DFT results

Crystal  Symmetry  Case  Functional  D(E) averaged from about 0.2 eV below to about 0.2 eV above EF [states/eV per atom]
4Hb-TaS2  P63/mmc  sheet, 1 layer  HISS+SOC  0.396